DFT results

Crystal & Symmetry & System & Method & Remark & Result \\
\hline
2H-MoTe2 & P6_3/mmc & iron interstitial defect (Fe_i) & HSE & a lower state may be missing; this method missed its lab check on levels & no-phonon line energy for electron trapping by the defect in charge state +1 0.77 eV; E_rel (e⁻ capture at q = +1) 0.03 eV; emission maximum assuming radiative electron capture by a center of charge +1 0.74 eV; full width at half maximum of the emission band at 300 K for electron capture at charge +1 0.09 eV \\
MgZnO2 & Pmc2_1 & substitutional ruthenium on the magnesium site (Ru_Mg), an ordered alloy & DD-RSH-CAM & - & zero-phonon line for hole capture in charge state 0 4.03 eV; lattice reorganization energy λ (h⁺ capture, initial q = 0) 1.14 eV; average vibrational quantum for hole capture by a center of charge 0 66 meV; lower-bound Huang-Rhys factor for capture of a hole by the defect with charge 0 17.2; classical activation energy for non-radiative capture of a hole by the defect with charge 0 1.84 eV; E_em (radiative h⁺ capture, initial charge 0) 2.89 eV \\
MgZn3Se4 & P-43m & tantalum interstitial defect (Ta_i), an ordered alloy & HSE & a lower state may be missing; this method missed its lab check on levels & zero-phonon line for hole capture in charge state +1 2.08 eV; lattice reorganization energy λ (h⁺ capture, initial q = +1) 0.69 eV; average vibrational quantum for hole capture by a center of charge +1 17 meV; lower-bound Huang-Rhys factor for capture of a hole by the defect with charge +1 40.6; classical activation energy for non-radiative capture of a hole by the defect with charge +1 0.71 eV; E_em (radiative h⁺ capture, initial charge +1) 1.40 eV \\
InAl7N8 & Cm & Ba on Al's site, an ordered alloy, on the 2a site with 4 N neighbours at a mean 1.91 Å & DD-RSH-CAM & this method missed its lab check on levels & no-phonon line energy for electron trapping by the defect in charge state 0 3.25 eV; E_rel (e⁻ capture at q = 0) 0.75 eV; mean phonon energy E_ph for capture of an electron by the 0 charge state 67 meV; lower limit of the Huang-Rhys parameter for electron capture at q = 0 11.3; classical electron capture barrier ΔE_b (initial charge 0) 2.07 eV; emission maximum assuming radiative electron capture by a center of charge 0 2.50 eV \\
Si2CN4 & Aea2 & Ta on Si's site & r2SCAN with HSE06 band edges & this method missed its lab check on levels & zero-phonon line for hole capture in charge state 0 3.27 eV; lattice reorganization energy λ (h⁺ capture, initial q = 0) 0.90 eV; average vibrational quantum for hole capture by a center of charge 0 98 meV; classical activation energy for non-radiative capture of a hole by the defect with charge 0 1.54 eV; FWHM at 300 K of the luminescence from hole capture by a centre of charge 0 0.72 eV \\
Ge4SeS3 & P-1 & substitutional aluminum on the germanium site (Al_Ge), an ordered alloy, on the 2i site with 3 S neighbours at a mean 2.44 Å & r2SCAN+rVV10 with HSE06 band edges & a charge may not be stable; this method missed its lab check on levels & zero-phonon line for hole capture in charge state -1 0.84 eV; lattice reorganization energy λ (h⁺ capture, initial q = -1) 0.41 eV; classical activation energy for non-radiative capture of a hole by the defect with charge -1 0.11 eV \\
Mg3CdTe4 & P-43m & substitutional chromium on the magnesium site (Cr_Mg), an ordered alloy & HSE & this method missed its lab check on levels & zero-phonon line for hole capture in charge state -1 1.91 eV; lattice reorganization energy λ (h⁺ capture, initial q = -1) 0.20 eV; average vibrational quantum for hole capture by a center of charge -1 22 meV; lower-bound Huang-Rhys factor for capture of a hole by the defect with charge -1 9.0; classical activation energy for non-radiative capture of a hole by the defect with charge -1 3.60 eV; E_em (radiative h⁺ capture, initial charge -1) 1.71 eV \\
rhombohedral LaAlO3 & R-3c & interstitial F & r2SCAN with HSE06 band edges & a lower state may be missing & no-phonon line energy for electron trapping by the defect in charge state 0 3.30 eV; E_rel (e⁻ capture at q = 0) 1.96 eV; mean phonon energy E_ph for capture of an electron by the 0 charge state 63 meV; lower limit of the Huang-Rhys parameter for electron capture at q = 0 31.2; classical electron capture barrier ΔE_b (initial charge 0) 0.23 eV; full width at half maximum of the emission band at 300 K for electron capture at charge 0 0.90 eV \\
alpha-TeO2 & - & palladium interstitial defect (Pd_i) & r2SCAN with HSE06 band edges & a lower state may be missing & zero-phonon line for hole capture in charge state 0 2.16 eV; lattice reorganization energy λ (h⁺ capture, initial q = 0) 1.12 eV; average vibrational quantum for hole capture by a center of charge 0 33 meV; classical activation energy for non-radiative capture of a hole by the defect with charge 0 0.25 eV; FWHM at 300 K of the luminescence from hole capture by a centre of charge 0 0.60 eV \\
MgZnSe2 & P-4m2 & substitutional ruthenium on the zinc site (Ru_Zn), an ordered alloy & r2SCAN+rVV10 with HSE06 band edges & - & zero-phonon line for hole capture in charge state -1 2.31 eV; lattice reorganization energy λ (h⁺ capture, initial q = -1) 0.21 eV; FWHM at 300 K of the luminescence from hole capture by a centre of charge -1 0.24 eV \\
wurtzite ZnO & P63mc & Ir on Zn's site & DD-RSH-CAM & - & zero-phonon line for hole capture in charge state +1 2.34 eV; lattice reorganization energy λ (h⁺ capture, initial q = +1) 1.15 eV; average vibrational quantum for hole capture by a center of charge +1 62 meV; lower-bound Huang-Rhys factor for capture of a hole by the defect with charge +1 18.6; classical activation energy for non-radiative capture of a hole by the defect with charge +1 0.31 eV; E_em (radiative h⁺ capture, initial charge +1) 1.19 eV \\
Al8SbAs7 & F-43m & substitutional lead on the aluminum site (Pb_Al), an ordered alloy, on the 16e site with 4 As neighbours at a mean 2.48 Å & DD-RSH-CAM & this method missed its lab check on levels & zero-phonon line for hole capture in charge state 0 1.31 eV; lattice reorganization energy λ (h⁺ capture, initial q = 0) 0.20 eV; average vibrational quantum for hole capture by a center of charge 0 33 meV; lower-bound Huang-Rhys factor for capture of a hole by the defect with charge 0 6.0; classical activation energy for non-radiative capture of a hole by the defect with charge 0 1.57 eV; E_em (radiative h⁺ capture, initial charge 0) 1.11 eV \\
Al7BN8 & Cm & lithium interstitial defect (Li_i), an ordered alloy & r2SCAN with HSE06 band edges & a lower state may be missing; the carriers may be the host's own & zero-phonon line for hole capture in charge state 0 3.87 eV; lattice reorganization energy λ (h⁺ capture, initial q = 0) 1.41 eV; average vibrational quantum for hole capture by a center of charge 0 84 meV; classical activation energy for non-radiative capture of a hole by the defect with charge 0 1.07 eV; FWHM at 300 K of the luminescence from hole capture by a centre of charge 0 0.84 eV \\
C-type Dy2O3 & - & substitutional potassium on the dysprosium site (K_Dy), on the 8a site with 6 O neighbours at a mean 2.28 Å & DD-RSH-CAM & a charge may not be stable & no-phonon line energy for electron trapping by the defect in charge state -1 4.47 eV; E_rel (e⁻ capture at q = -1) 1.34 eV; mean phonon energy E_ph for capture of an electron by the -1 charge state 44 meV; lower limit of the Huang-Rhys parameter for electron capture at q = -1 30.1; classical electron capture barrier ΔE_b (initial charge -1) 1.84 eV; emission maximum assuming radiative electron capture by a center of charge -1 3.13 eV \\
inverse spinel zinc orthostannate & No. 91 & Re at the Sn position & HSE & - & zero-phonon line for hole capture in charge state +1 1.69 eV; lattice reorganization energy λ (h⁺ capture, initial q = +1) 0.94 eV; average vibrational quantum for hole capture by a center of charge +1 66 meV; lower-bound Huang-Rhys factor for capture of a hole by the defect with charge +1 14.2; classical activation energy for non-radiative capture of a hole by the defect with charge +1 0.15 eV; E_em (radiative h⁺ capture, initial charge +1) 0.75 eV \\
Aurivillius-phase SrBi2Ta2O9 & Cmc21 & Fe on Ta's site & r2SCAN with HSE06 band edges & a charge may not be stable; this method missed its lab check on levels & no-phonon line energy for electron trapping by the defect in charge state -1 2.23 eV; E_rel (e⁻ capture at q = -1) 1.42 eV; mean phonon energy E_ph for capture of an electron by the -1 charge state 70 meV; lower limit of the Huang-Rhys parameter for electron capture at q = -1 20.3; classical electron capture barrier ΔE_b (initial charge -1) 0.12 eV; full width at half maximum of the emission band at 300 K for electron capture at charge -1 0.79 eV \\
cubic SrTiO3 & - & platinum interstitial defect (Pt_i) & DD-RSH-CAM & a lower state may be missing; a charge may not be stable; this method missed its lab check on levels & no-phonon line energy for electron trapping by the defect in charge state +3 3.38 eV; E_rel (e⁻ capture at q = +3) 1.10 eV; mean phonon energy E_ph for capture of an electron by the +3 charge state 80 meV; lower limit of the Huang-Rhys parameter for electron capture at q = +3 13.8; classical electron capture barrier ΔE_b (initial charge +3) 1.19 eV; emission maximum assuming radiative electron capture by a center of charge +3 2.29 eV \\
zinc blende Ge$_{0.5}$Si$_{0.5}$ & F$\bar{4}$3m, #216 & cerium at the germanium position & DD-RSH-CAM & a charge may not be stable; not converged with the cell's size; not checked against measurements & no-phonon line energy for electron trapping by the defect in charge state 0 0.64 eV; E_rel (e⁻ capture at q = 0) 0.22 eV; mean phonon energy E_ph for capture of an electron by the 0 charge state 22 meV; lower limit of the Huang-Rhys parameter for electron capture at q = 0 10.0; classical electron capture barrier ΔE_b (initial charge 0) 0.20 eV; emission maximum assuming radiative electron capture by a center of charge 0 0.42 eV \\
wurtzite CdS & P6_3mc & substitutional rhodium on the cadmium site (Rh_Cd) & HSE & - & no-phonon line energy for electron trapping by the defect in charge state +1 1.82 eV; E_rel (e⁻ capture at q = +1) 0.44 eV; mean phonon energy E_ph for capture of an electron by the +1 charge state 34 meV; lower limit of the Huang-Rhys parameter for electron capture at q = +1 13.0; classical electron capture barrier ΔE_b (initial charge +1) 1.09 eV; emission maximum assuming radiative electron capture by a center of charge +1 1.38 eV \\
Ga7AlAs8 & F-43m & substitutional molybdenum on the gallium site (Mo_Ga), an ordered alloy, on the 4a site with 4 As neighbours at a mean 2.46 Å & DD-RSH-CAM & - & zero-phonon line for hole capture in charge state 0 0.97 eV; lattice reorganization energy λ (h⁺ capture, initial q = 0) 0.19 eV; average vibrational quantum for hole capture by a center of charge 0 22 meV; lower-bound Huang-Rhys factor for capture of a hole by the defect with charge 0 8.3; classical activation energy for non-radiative capture of a hole by the defect with charge 0 0.83 eV; E_em (radiative h⁺ capture, initial charge 0) 0.78 eV \\
sphalerite-type CdTe & - & substitutional carbon on the cadmium site (C_Cd) & r2SCAN+rVV10 with HSE06 band edges & - & no-phonon line energy for electron trapping by the defect in charge state +1 1.01 eV; E_rel (e⁻ capture at q = +1) 0.29 eV; mean phonon energy E_ph for capture of an electron by the +1 charge state 16 meV; lower limit of the Huang-Rhys parameter for electron capture at q = +1 18.5; classical electron capture barrier ΔE_b (initial charge +1) 0.44 eV; full width at half maximum of the emission band at 300 K for electron capture at charge +1 0.30 eV \\
GaAl3P4 & P-43m & substitutional nickel on the aluminum site (Ni_Al), an ordered alloy & DD-RSH-CAM & this method missed its lab check on levels & no-phonon line energy for electron trapping by the defect in charge state 0 2.18 eV; E_rel (e⁻ capture at q = 0) 0.17 eV; mean phonon energy E_ph for capture of an electron by the 0 charge state 40 meV; lower limit of the Huang-Rhys parameter for electron capture at q = 0 4.2; classical electron capture barrier ΔE_b (initial charge 0) 5.90 eV; emission maximum assuming radiative electron capture by a center of charge 0 2.01 eV \\
InAl3As4 & P-43m & substitutional tin on the indium site (Sn_In), an ordered alloy & r2SCAN with HSE06 band edges & this method missed its lab check on levels & zero-phonon line for hole capture in charge state 0 1.97 eV; lattice reorganization energy λ (h⁺ capture, initial q = 0) 0.14 eV; average vibrational quantum for hole capture by a center of charge 0 29 meV; lower-bound Huang-Rhys factor for capture of a hole by the defect with charge 0 4.7; classical activation energy for non-radiative capture of a hole by the defect with charge 0 6.20 eV; FWHM at 300 K of the luminescence from hole capture by a centre of charge 0 0.21 eV \\
HfZrO4 & P2_1 & substitutional rhodium on the hafnium site (Rh_Hf), an ordered alloy & DD-RSH-CAM & - & zero-phonon line for hole capture in charge state -2 4.10 eV; lattice reorganization energy λ (h⁺ capture, initial q = -2) 1.48 eV; average vibrational quantum for hole capture by a center of charge -2 54 meV; lower-bound Huang-Rhys factor for capture of a hole by the defect with charge -2 27.4; classical activation energy for non-radiative capture of a hole by the defect with charge -2 1.16 eV; E_em (radiative h⁺ capture, initial charge -2) 2.62 eV \\